formula & system & functional & remark & molecular ΔE$_{ads}$ (negative for binding) [eV] \\
\hline
amorphous SiO$_{2}$ with 4.1×10¹⁴ OH/cm² & dimethylbis(methylcyclopentadienyl)hafnium adsorbed on a full inhibitor layer of bis(dimethylamino)dimethylsilane (bound by SiMe2(NMe2)2 + H* → SiC4H12N* + C2H7N; 2.1 per nm²), less one molecule per cell,, 1.45 nm² cell & optB88-vdW//r²SCAN+rVV10 & not checked against measurements; one patch of a glass that a learned potential made; the reference layer relaxed to a lower form; the slab has a lower form & -1.23 \\
β-phase Si$_{3}$N$_{4}$(0001) covered by 6.0 OH and 6.0 NH per nm² & HfCl4 adsorbed on a full inhibitor layer of bis(dimethylamino)dimethylsilane (bound by SiMe2(NMe2)2 + H* → SiC4H12N* + C2H7N; 2.0 per nm²), 1.50 nm² cell & r²SCAN+rVV10 & not checked against measurements; the slab has a lower form & -0.83 \\